1. NaCuThSe3 (#63): r²SCAN+rVV10 electron DOS mass m_de 1.2 m₀, effective density of states at the conduction band edge at 300 K 3.1e+19 per cm³, energy difference between the first and second conduction bands 0.05 eV, hole effective mass 1.5 m₀, hole DOS mass m_dh 4.2 m₀, N_V (300 K) 2.2e+20 per cm³